{"formula": "(100) LaSn₂ surface", "sg": "Cmmm", "case": "d_slab = 9.1 Å", "xc": "PBEsol", "density of states within about 0.2 eV of the Fermi level [states/eV per atom]": 0.352}
{"formula": "(100) YSc₂InN₄ surface", "sg": "I4̄m2", "case": "d_slab = 11.6 Å", "xc": "PET-MAD-S 1.6+D3(BJ) (machine-learned potential)", "surface energy [J/m²]": 1.4}
{"formula": "Sb₂SeTe₂", "sg": "R3m", "case": "free-standing 2D crystal, layer number N = 1", "xc": "PBE+D3(BJ)", "mean distance to the nearest neighbour [Å]": 2.942, "height between the outermost atoms [Å]": 7.278, "lattice constant a [Å]": 4.149}
{"formula": "gamma-GaSe", "sg": "R3m", "case": "sheet, 1 layer", "xc": "LDA", "electron affinity [eV]": 3.9, "lab value": "GaSe (phase not stated): electron affinity = 3.35 eV"}
{"formula": "akimotoite (magnesium metasilicate)", "case": "(112̄0)-oriented surface, d_slab = 4.7 Å", "xc": "LDA", "mean distance to the nearest neighbour [Å]": 1.747, "distance between the film's outermost nuclei [Å]": 4.153, "shortest distance between two atoms [Å]": 1.654}
{"formula": "NbPt₂Si₃", "sg": "Pmc2₁", "case": "Ti-for-Nb substitution (Ti_Nb), 1-in-4 replacement", "xc": "optB88-vdW", "density of states within about 0.4 eV of the Fermi level [states/eV per atom]": 0.354}
{"formula": "(100) ordered Sn₀.₅Ge₀.₅O₂ surface", "sg": "Cmmm", "case": "d_slab = 9.8 Å", "xc": "PBE", "theoretical smallest direct gap [eV]": 0.576}
{"formula": "ordered Si₀.₂₅Ge₀.₇₅", "sg": "P4̄m2", "xc": "LDA", "theoretical band gap [eV]": 0.2}
{"formula": "Rb₂PtC₂", "sg": "P3̄m1", "case": "B-for-C substitution (B_C), 1-in-12 replacement", "xc": "PBE", "lattice constant a [Å]": 5.495, "lattice constant c [Å]": 5.267, "mean distance from the doped site to its nearest neighbour [Å]": 1.412, "change in volume per atom [%]": 1.420}
{"formula": "(001) D0a Cu₃Al surface", "case": "d_slab = 4.6 Å", "xc": "PBE", "work function [eV]": 4.7}
{"formula": "Bi₂Sb₂Se₃Te₃", "sg": "Cm", "case": "neutral Sb-on-Bi antisite (Sb_Bi) (next to 3 Se and 3 Te), relative to the pure elements, supercell of 30 atoms", "xc": "rev-vdW-DF2", "remark": "doubtful: it includes the strain energy of another functional's geometry", "formation energy [eV]": 0.2}
{"formula": "ZnBi₂Se₄", "sg": "R3̄m", "case": "free-standing 2D crystal, layer count 2", "xc": "PET-OMAD-S+D3(BJ) (machine-learned potential)", "cleavage energy [J/m²]": 0.7}